Simulation summary

compound; system; theory; remark; log10 of the W(110)/SiO2 uptake rate ratio at 150 °C; log10 of the W(110)/SiO2 uptake rate ratio at 250 °C; log10 of the W(110)/SiO2 uptake rate ratio at 350 °C
bare tungsten(110) versus amorphous SiO2, OH coverage 4.1 nm⁻²; "initial uptake of bis(cyclopentadienyl)dimethylhafnium after the inhibitor 3-hexyne (100 Pa; a full layer wherever it stays), precursor at 10 Pa"; transition-state theory on r2SCAN+rVV10 (no better than guessing on published processes); "this method missed its lab check on sticking probabilities; first steps on ideal surfaces, not a film's selectivity; one patch of a glass that a learned potential made; the slab has a lower form; this approach missed its lab check on selectivity; uptake on W(110) may be too low"; -36.6; -31.1; -27.4